Calculated properties

[PBE+D3(BJ)] η2-CuAl, starting from the P1̄ structure: density of states within about 0.2 eV of the Fermi energy = 0.205 states/eV per atom